Computed values

* BiRhSr in Pnma: r2SCAN+rVV10 mean interband ε2 from 800 to 2500 nm 29